Simulation summary

1. Al2W5Ti (P-4m2): r2SCAN unit cell dimension a 5.005 Å, length of lattice vector c 4.922 Å, calculated density 13.75 g/cm^3, average nearest-neighbour interatomic distance 2.553 Å, mean interatomic distance between aluminum and its 12 nearest neighbouring atoms 2.783 Å
2. AlGaIn4Sb6 (Pmm2), Pb-for-In substitution (site 2 of 4), substituted fraction x = 1/8: r2SCAN unit cell dimension a 5.575 Å, unit-cell parameter b 5.932 Å, length of lattice vector c 9.599 Å, average distance from the impurity site to the 8 nearest atoms 3.287 Å, relative variation of the volume per atom 0.979 %
3. AlNb4C3 MAX phase, Li-for-Al substitution, x_Li = 25%: r2SCAN unit cell dimension a 3.140 Å, length of lattice vector c 24.61 Å, average distance from the impurity site to the 12 nearest atoms 3.155 Å, relative variation of the volume per atom 1.264 %
4. ScCaS2 (R-3m): r2SCAN unit cell dimension a 3.807 Å, length of lattice vector c 19.08 Å
5. Zr2TiGeO8 (C222), V substituting for Ti, 1 in 4: r2SCAN unit cell dimension a 5.464 Å, unit-cell parameter b 10.14 Å, length of lattice vector c 5.464 Å, average distance from the impurity site to the 6 nearest atoms 1.957 Å, relative variation of the volume per atom 0.028 %
6. CaBiSe2Br (C2/m): r2SCAN unit cell dimension a 13.94 Å, unit-cell parameter b 4.177 Å, length of lattice vector c 10.56 Å, calculated density 5.263 g/cm^3, average nearest-neighbour interatomic distance 2.810 Å, interaxial angle β in the conventional cell 91.93 deg
7. Sc2YLa3O9 (Cm): HSE06 unit cell dimension a 13.12 Å, unit-cell parameter b 3.855 Å, length of lattice vector c 9.683 Å
8. In2Ga2SSe3 (P3m1), Cl substituting for Se (site 4 of 6), 16.7% Cl: rVV10 unit cell dimension a 3.904 Å, length of lattice vector c 32.59 Å, average distance from the impurity site to the 3 nearest atoms 2.837 Å, relative variation of the volume per atom -1.846 %
9. Fe2ThGe2 (I4/mmm), Si-for-Ge substitution, substituted fraction x = 1/10: r2SCAN unit cell dimension a 4.105 Å, length of lattice vector c 9.750 Å, average distance from the impurity site to the 4 nearest atoms 2.262 Å, relative variation of the volume per atom -0.570 %
10. Bi2Ag2Ba (P-1): r2SCAN unit cell dimension a 4.897 Å, unit-cell parameter b 4.957 Å, length of lattice vector c 12.12 Å
11. ZnN6 (C2), C substituting for N (site 6 of 8), 8.33% C: HSE06 (remark: doubtful) unit cell dimension a 11.15 Å
12. Pt14VTa (P4/mmm): r2SCAN unit cell dimension a 5.541 Å, length of lattice vector c 7.932 Å